Simulation summary

| Formula | Space group | System | Theory | Remark | Mean transverse strain [%] |
|---|---|---|---|---|---|
| Zn2Au | I4/mmm | uniaxial [110] strain of +0.75% | DFT-PBEsol | - | -0.214 |
| ZrTiS3Se | P3m1 | +2% uniaxial strain along [11-20] | r²SCAN+D3(BJ) | - | -0.392 |
| MoTa4S8 | P-3m1 | uniaxial [0001] strain of +2.25% | PBE+D3(BJ) | - | -0.089 |
| GaSc2N3 | I4/mmm | uniaxial [001] strain of -1.2% | DFT-PBEsol | - | 0.353 |
| Ti2Si3C5 | P3m1 | uniaxial [1-100] strain of +0.8% | DFT-PBE | - | -0.176 |
| TiSiC2 | R3m | uniaxial [11-20] strain of -0.8% | DFT-PBEsol | - | 0.190 |
| InBNSb | R3m | uniaxial [11-20] strain of -0.75% | DFT-PBEsol | - | 0.179 |
| Mn2SSe | P-6m2 | uniaxial [1-100] strain of +1% | DFT-PBEsol | - | -0.074 |
| hetaerolite (zinc manganite) | - | uniaxial [001] strain of +2.4% | DFT-PBEsol | not the ground state | -0.637 |
| lanthanum lutetium oxide (LaLuO3) | P3m1 | uniaxial [0001] strain of -1% | DFT-PBEsol | - | 0.245 |
| PSe | P-3m1 | uniaxial [11-20] strain of +1.5% | PBE+D3(BJ) | - | -0.524 |
| ZrTiO4 | I-4m2 | +2.4% uniaxial strain along [110] | DFT-PBEsol | - | -0.988 |